According to r2SCAN+rVV10//rev-vdW-DF2, the reaction Rh(hfac)(CO)2(g) + Zn(C2H5)2(g) → Rh(s) + Zn(C2H5)(hfac)(g) + 1/2 C2H4(g) + 1/2 C2H6(g) + 2 CO(g) (hfac: hexafluoroacetylacetonate) (remark: this method missed its lab check, putting depositions too far uphill) has an electronic reaction energy of 0.49 eV, a reaction free energy with each gas at 1 bar (200 °C) of -0.99 eV, a reaction free energy with each gas at 1 bar (300 °C) of -1.27 eV and a reaction free energy with each gas at 1 bar (400 °C) of -1.55 eV. At the rev-vdW-DF2 level, the reaction MoCl₅(g) + 5/4 CH₃OH(g) → Mo(s) + 5/4 CO(g) + 5 HCl(g) (remark: this method missed its lab check, putting depositions too far uphill) shows an electronic reaction energy of 2.64 eV, a reaction free energy with each gas at 1 bar (200 °C) of -0.39 eV, a reaction free energy with each gas at 1 bar (300 °C) of -0.91 eV and a reaction free energy with each gas at 1 bar (400 °C) of -1.44 eV.